DFT results

Within r2SCAN meta-GGA, Co3Ga2Ho (space group P6/mmm, no. 191) is found to have a largest local spin moment inside an atomic sphere, neglecting 4f moments of 1.85 μB.
the scandium manganese palladium germanide Sc$_3$Mn$_2$PdGe$_3$ (space group #38) was studied in r2SCAN meta-GGA, where its nearest-neighbour Mn–Ge distance equals 2.56 Å, its nearest-neighbour Pd–Ge distance equals 2.60 Å and its nearest-neighbour Sc–Ge distance equals 2.82 Å.
perovskite CuSeO$_3$ was studied in r2SCAN meta-GGA, where its mean Cu spin magnetic moment including the spin polarization it induces equals 1 μB.
Ac3NpO6Cl3 (space group P63/m) was studied in r²SCAN shifted to the HSE06 gap, where its long-wavelength refractive index equals 2.02, its ion-clamped dielectric constant equals 4.07, its refractive index at 589 nm equals 2.06, its optical anisotropy Δn in the long-wavelength limit equals 0.052, its birefringence Δn at 589 nm equals 0.062 and its Abbe no. equals 30.
Within r2SCAN meta-GGA, Co2As (space group Amm2) is found to have an unscreened plasma frequency of 1.34 eV, a √⟨v_F²⟩ of 1.11 ×10⁵ m/s, an electrical resistivity times electron MFP of 33.8 ×10⁻¹⁶ Ω m², an ω$_p$,min of 0.87 eV, a maximum Drude plasma frequency of 1.57 eV and a resistivity scaling figure of merit ρλ for the best axis of 26.4 ×10⁻¹⁶ Ω m².
K$_2$TlBO$_3$ (space group #59) was studied in r²SCAN shifted to the HSE06 gap, where its n$_a$(589 nm) equals 1.98, its refractive index n along [010] at λ = 589 nm equals 1.82 and its RI at 589 nm (along c) equals 1.91.
the cadmium thorium molybdenum oxide CdThMo$_3$O$_{12}$ (space group #176) was studied in r2SCAN meta-GGA, where its B$_0$ equals 37 GPa.
Within r2SCAN meta-GGA, Zr4RhPd (space group Cmmm) is found to have an absorption cross section per particle volume (C$_{abs}$/V) for a small sphere immersed in water, 400 to 700 nm of 14 μm²/μm³ and an absorption cross section per particle volume (C$_{abs}$/V) for a small sphere immersed in water, 700 to 1350 nm of 4.0 μm²/μm³.
the niobium vanadium telluride NbV$_3$Te$_8$ (space group #8) was studied in r²SCAN+rVV10, where its formation energy equals -0.5 eV/atom.
Within r2SCAN meta-GGA, Cu2MnGeSe4 (space group I-42m) is found to have a stiffness coefficient c$_{11}$ of 85.3 GPa, a stiffness coefficient c$_{12}$ of 57.6 GPa, a stiffness coefficient c$_{13}$ of 53.2 GPa, a stiffness coefficient c$_{33}$ of 82.9 GPa, a stiffness coefficient c$_{44}$ of 33.2 GPa and a stiffness coefficient c$_{66}$ of 35.6 GPa.
Within r2SCAN meta-GGA, the yttrium vanadium tin germanide YV$_6$Sn$_2$Ge$_4$ (space group #191) is found to have an occupation n_5p per Sn atom of 2.9, a centroid of the occupied Sn 5p PDOS (E$_F$ = 0) of -2.74 eV, an occupation n_4s per Ge atom of 1.4, a centroid of the occupied Ge 4s PDOS (E$_F$ = 0) of -8.76 eV, an occupation n_4p per Ge atom of 2.9 and a centroid of the occupied Ge 4p PDOS (E$_F$ = 0) of -3.09 eV.
the Li-Hf-Al compound LiHfAl$_6$ (space group #123) was studied in r2SCAN meta-GGA, where its Hf 5d projected DOS at the Fermi level (states/eV per Hf atom) equals 0.64 and its Al 3p projected DOS at the Fermi level (states/eV per Al atom) equals 0.24.